Simulation summary

the gas-phase oxidative addition Rh(Me-amd)(CO)2 + CH3CH2I → Rh(Me-amd)(C2H5)I(CO)2, Me-amd: N,N'-dimethylacetamidinate / transition-state theory with Eckart tunneling on PBE0-D3(BJ)//ωB97X-D3(BJ) (remark: the same calculation in ωB97M-V missed its lab check on rates; may be far slower at low pressure; backside and radical paths weren't searched) / log10 of the high-pressure-limit rate constant (cm³ molecule⁻¹ s⁻¹) at 100 °C: -36.8 / log10 of the high-pressure-limit rate constant (cm³ molecule⁻¹ s⁻¹) at 200 °C: -32.3 / log10 of the high-pressure-limit rate constant (cm³ molecule⁻¹ s⁻¹) at 300 °C: -29.4 / log10 of the high-pressure-limit rate constant (cm³ molecule⁻¹ s⁻¹) at 400 °C: -27.3
the reaction Mo(NH3)I2* → Mo(NH3)I* + I* on Mo/N-terminated β-Mo2N(001) / harmonic transition-state theory on r2SCAN+rVV10//rev-vdW-DF2 (remark: the same calculation in rev-vdW-DF2 missed its lab check on barriers; the saddle has no imaginary mode on a rigid slab; the saddle is mainly another motion than the bond's breaking) / base-10 logarithm of the forward reaction rate constant in s⁻¹ at 200 °C: 12.4 / base-10 logarithm of the forward reaction rate constant in s⁻¹ at 300 °C: 12.4 / base-10 logarithm of the forward reaction rate constant in s⁻¹ at 400 °C: 12.5 / log₁₀(k_−1/s⁻¹), reverse step, per site with θ = 1 for each reacting adsorbate, T = 300 °C: 9.3
surface reaction CH3CH2OH_ads → CH3CHOH_ads + H_ads on Rh(111) with 9.9 × 10¹⁴ cm⁻² of preadsorbed F, supercell area of 1.01 nm² / optB88-vdW//rev-vdW-DF2 (remark: the same calculation in rev-vdW-DF2 missed its lab check on clean surfaces' barriers; includes a transfer of charge that depends on the cell, and is probably overstated) / reverse reaction barrier with respect to separately adsorbed products: 1.27 eV
gaseous HfCl3(hmds), name: (bis(trimethylsilyl)amido)trichlorohafnium / ωB97M-V without VV10//ωB97X-D3(BJ) / total dipole moment: 3.86 D